Simulation summary

With r2SCAN+SOC, we obtain for TaN [Pm-3m] a density of states within about 0.4 eV of the Fermi level of 0.618 states/eV per atom.
Calculations on Ti2TaMoNb2C6 [C2] with MN15-L yield a density of states within about 0.4 eV of the Fermi level of 0.308 states/eV per atom.
With r²SCAN, we obtain for VMoSi3Ge [Cm] a density of states within about 0.4 eV of the Fermi level of 0.325 states/eV per atom, a highest zone-centre vibration of the computed cell of 404.2 cm⁻¹ and an energy of mixing from VMoSi4 and VMoGe4 in the C2/m structure of 20.14 meV/atom.
Calculations on TiMo2Zr6N3 [C2/m] with WC yield a density of states within about 0.4 eV of the Fermi level of 0.707 states/eV per atom.
Calculations on SrLaPd6Au4 [Immm] with PBEsol+SOC yield a density of states within about 0.4 eV of the Fermi level of 0.513 states/eV per atom.
With r²SCAN, we obtain for Mg5Gd [P2/m] (remark: doubtful: it relaxed to a cell whose proportions differ from the given one's by over 8%) a density of states within about 0.4 eV of the Fermi level of 0.534 states/eV per atom, a spin polarisation near the Fermi level of -1.14 %, a highest zone-centre vibration of the computed cell of 246.3 cm⁻¹ and a largest spin moment on one atom of 7.511 μB.
Calculations on HfMoN2 [P312] with PBEsol yield a density of states within about 0.4 eV of the Fermi level of 0.303 states/eV per atom, a shear modulus (Hill average) of 191.0 GPa, a Young's modulus (Hill average) of 476.4 GPa, an elastic constant C11 of 482.5 GPa, an elastic constant C12 of 218.6 GPa and an elastic constant C13 of 176.8 GPa.
With PBEsol, we obtain for In2Bi3SbTe2 [P1] a density of states within about 0.4 eV of the Fermi level of 0.343 states/eV per atom and an energy of mixing from InSb2Te and InBi2Te in the P-1 structure of -3.096 meV/atom.
Calculations on Mg3HfZr5N3 [Cm] with PBEsol yield a density of states within about 0.4 eV of the Fermi level of 0.609 states/eV per atom, a highest zone-centre vibration of the computed cell of 532.1 cm⁻¹ and an energy of mixing from MgZr2N and MgHf2N in the C2/m structure of -0.147 meV/atom.
With HSE06, we obtain for Sc6AsP2S3 [C2/m] a density of states within about 0.4 eV of the Fermi level of 0.318 states/eV per atom, a highest zone-centre vibration of the computed cell of 355.9 cm⁻¹ and an energy of mixing from Sc2AsS and Sc2PS in the R-3m structure of 1.726 meV/atom.
With PBEsol, we obtain for W4NbMo3 [Cm] a density of states within about 0.4 eV of the Fermi level of 0.492 states/eV per atom, a shear modulus (Hill average) of 134.0 GPa, a Young's modulus (Hill average) of 348.3 GPa, a highest zone-centre vibration of the computed cell of 278.5 cm⁻¹, an energy of mixing from WMo and WNb in the P21/m structure of -29.07 meV/atom and a Poisson's ratio (Hill average) of 0.299.
Calculations on Hf2ZrPbSe8 [P3m1] with LDA yield a density of states within about 0.4 eV of the Fermi level of 0.191 states/eV per atom.
With BEEF-vdW, we obtain for Hf2ZrTi3Nb3Ga3 [Cmm2] a density of states within about 0.4 eV of the Fermi level of 1.096 states/eV per atom and an energy of mixing from HfTiNbGa and ZrTiNbGa in the P4mm structure of 0.288 meV/atom.
Calculations on PdAlSn [F-43m] with r²SCAN yield a density of states within about 0.4 eV of the Fermi level of 0.306 states/eV per atom, a highest zone-centre vibration of the computed cell of 236.5 cm⁻¹ and an energy of mixing from PdAl2 and PdSn2 in the Fm-3m structure of -0.363 meV/atom.
With HISS, we obtain for Ti6Hf2NbIn3 [Cmmm] a density of states within about 0.4 eV of the Fermi level of 0.596 states/eV per atom and an energy of mixing from Ti2NbIn and Ti2HfIn in the P4/mmm structure of 14.04 meV/atom.
Calculations on AgHgSc2Au4Si4 [Imm2] with r2SCAN+SOC yield a density of states within about 0.4 eV of the Fermi level of 0.342 states/eV per atom and an energy of mixing from HgScAu2Si2 and AgScAu2Si2 in the P-6m2 structure of 10.71 meV/atom.
Calculations on NiPt2Fe [P4/mmm] with PBEsol yield a density of states within about 0.4 eV of the Fermi level of 0.954 states/eV per atom, a spin polarisation near the Fermi level of -50.18 %, a highest zone-centre vibration of the computed cell of 251.0 cm⁻¹ and a largest spin moment on one atom of 3.170 μB.
With PBEsol, we obtain for ordered Mg0.6Zn0.2Cd0.2 [Cm] (remark: doubtful: it relaxed to a cell whose proportions differ from the given one's by over 8%) a density of states within about 0.4 eV of the Fermi level of 0.325 states/eV per atom, a highest zone-centre vibration of the computed cell of 290.8 cm⁻¹ and an energy of mixing from Mg3Zn2 and Mg3Cd2 in the Immm structure of 8.757 meV/atom.
Calculations on L12 Ni3Sn with r²SCAN yield a density of states within about 0.4 eV of the Fermi level of 0.779 states/eV per atom, a shear modulus (Hill average) of 87.29 GPa, a Young's modulus (Hill average) of 226.6 GPa, an elastic constant C11 of 270.6 GPa, an elastic constant C12 of 144.6 GPa and an elastic constant C44 of 108.6 GPa.
Calculations on P2SSe2 [Immm] with PBEsol+D3(BJ) (remark: doubtful) yield a density of states within about 0.4 eV of the Fermi level of 0.307 states/eV per atom.
Calculations on Zr6Ag3Al2In [Cmmm] with HSE06 yield a density of states within about 0.4 eV of the Fermi level of 0.636 states/eV per atom and an energy of mixing from Zr2AgAl and Zr2AgIn in the P4/mmm structure of 8.956 meV/atom.
With r²SCAN, we obtain for LiZn2GaAl [F222] a density of states within about 0.4 eV of the Fermi level of 0.365 states/eV per atom and a highest zone-centre vibration of the computed cell of 310.2 cm⁻¹.
Calculations on PtAuAl4 [P4/mmm] with r²SCAN (remark: doubtful) yield a density of states within about 0.4 eV of the Fermi level of 0.371 states/eV per atom.
Calculations on La5PdSn2 [I4/mmm] with LAK yield a density of states within about 0.4 eV of the Fermi level of 0.979 states/eV per atom.